Computed values

| crystal | system | method | remark | elastic constant C44 [GPa] | elastic constant C55 [GPa] | elastic constant C66 [GPa] |
|---|---|---|---|---|---|---|
| Pca2₁ HfO2 with 6.25% Ba on cation sites, compensated by vacancies on 3.12% of O sites | fully relaxed, one Hf30Ba2O62 special quasirandom structure (SQS), single-domain, x_1 along the long axis and x_3 along P, with P referenced to fluorite | r2SCAN+rVV10 | not checked against measurements | 92 | 84 | 112 |
| Pca2₁ HfO2 with 3.12% Ca on cation sites, compensated by vacancies on 1.56% of O sites | coherently strained (111) film, -3% biaxial, disorder represented by one Hf31CaO63 quasirandom cell, single ferroelectric domain, 1-axis long, 3-axis parallel to the fluorite-referenced polarization | PBEsol | not checked against measurements | 88 | 90 | 128 |